First-principles data

| compound | symmetry | theory | remark | net spin moment [μ_B/atom] | experiment |
|---|---|---|---|---|---|
| hexagonal W3Pt | P6_3/mmc | r2SCAN | - | 0.0 | - |
| orthorhombic LiFeO2 | Pbcn | r2SCAN+U | - | 0.0 | - |
| tetragonal SrGeN2 | I-42d | HSE06 | - | 0.0 | - |
| orthorhombic Mn10Ir16P3 | Cmmm | r2SCAN | the magnetic order is undecided | 0.0 | - |
| tetragonal Cr3B | I-4 | PBE | - | 0.0 | - |
| NaAlSiS4 | I-4 | HSEsol | - | 0.0 | - |
| rhombohedral ordered Ba0.6Sr0.4F2 | R-3m | r2SCAN | - | 0.0 | - |
| Mn2Rh4AlSi | P4/mmm | r2SCAN | - | 1.1 | - |
| tetragonal NaAuCO3 | P4/mcc | r2SCAN | - | 0.0 | - |
| monoclinic CrVF5 | C2/c | PBE | - | 0.0 | saturation moment per atom = 0.123 μB |
| cubic Rb2PaWO6 | Fm-3m | HSE06 | - | 0.0 | - |
| trigonal LiBiSe2 | P-3m1 | HSEsol | - | 0.0 | - |
| triclinic Ba2CaPoO6 | P1 | r2SCANh | - | 0.0 | - |
| tetragonal Cs2NaCl | I4_1/amd | r2SCAN+rVV10 | - | 0.0 | - |
| Ag3SI | R3 | rev-vdW-DF2 | - | 0.0 | - |
| orthorhombic TlBaLaCuO5 | Aem2 | r2SCAN | - | 0.0 | - |
| triclinic Li3BiCuO5 | P-1 | r2SCAN | - | 0.0 | - |
| trigonal LiBeAlF6 | P312 | r2SCAN | - | 0.0 | - |
| triclinic CoMn2ReO6 | P-1 | r2SCAN+U | - | 0.2 | - |
| tetragonal Mn2Ni4GaGe | P4/mmm | r2SCAN | - | 1.2 | - |
| HgNi(CN)2 | C2 | r2SCAN+rVV10 | - | 0.0 | - |
| monoclinic CsTcCl6 | C2/c | r2SCAN+rVV10 | the magnetic order is undecided | 0.2 | - |
| orthorhombic Lu(CN2)F | Pmmm | HSE06 | - | 0.0 | - |
| cubic Fe9Ir7 | Pm-3m | r2SCAN | - | 2.3 | - |
| tetragonal Hf3Si2 | P4/mbm | PBE | - | 0.0 | - |
| LiLa2SbN4 | I-4 | r2SCAN+rVV10 | - | 0.0 | - |
| hexagonal Sc2Tl | P6_3/mmc | r2SCAN | - | 0.3 | - |
| monoclinic Mn2CrO6 | C2/m | r2SCAN | - | 0.0 | - |
| Th3MnSb4N2 | P4mm | r2SCAN | - | 0.0 | - |
| WOsB | Pnma | PBE | - | 0.0 | - |
| AgLuTe2 | R3m | HSE06 | - | 0.0 | - |
| tetragonal LaBiO2Cl2 | P4/nmm | r2SCANh | - | 0.0 | - |